Hf1 Ni1 Pd1 Pt1 (Pmmm, No. 47) by r2SCAN → volume per atom 14.9 Å³ per atom
Au1 La1 Pd1 Zn1 (R3m, No. 160) by SevenNet-l3i5 (machine-learned potential) → lowest optical phonon frequency at Γ (imaginary shown as negative) 60.84 cm-1
wurtzite-kesterite copper zinc silicon sulfide, -1% uniaxial strain along [100] by r2SCAN → ε_s 8.7
Ag1 Cd1 Cu1 S2 Sn1 Te2 (C2, No. 5) by r2SCAN → lowest optical phonon frequency at Γ (imaginary shown as negative) 32.72 cm-1
ordered Rb0.5Cs0.5ScS2 (P-6m2, No. 187) by r2SCAN (remark: without LO-TO splitting) → maximum zone-center phonon frequency (no LO-TO splitting) 366 cm-1
PbTiO3 (lead titanate) (P2_1/m, No. 11) by LDA (remark: doubtful: it includes the strain energy of another functional's geometry) → enthalpy of formation -2.56 eV per atom [observed: PbTiO3 (macedonite, P4mm): formation enthalpy -1198.7 kJ/mol (298.15 K)]
ordered YSc0.5Ga0.5N2 (Pmmm, No. 47) by MACE-MPA-0+D3(BJ) (machine-learned potential) → compression modulus 177 GPa
Ge1 I6 Tl1 Y1 (P312, No. 149) by mBEEF → enthalpy of formation -1.09 eV per atom
ZnPb3S2Se2 (Pmm2) by r2SCAN (remark: without LO-TO splitting) → maximum zone-center phonon frequency (no LO-TO splitting) 273 cm-1
ordered In0.25Al0.75N (Amm2, No. 38) by PET-OMat-S (machine-learned potential) → volume per atom 11.9 Å³ per atom
ordered Ga2S2Te0.5Se0.5 (Imm2, No. 44), on the lattice of Al4S4TeSe by r2SCAN+D3(BJ) → ⟨ε_∞⟩ 5.448, mean long-wavelength refractive index 2.334
Al2 As3 Bi1 In2 (R3m, No. 160) by PBEsol → enthalpy of formation -0.16 eV per atom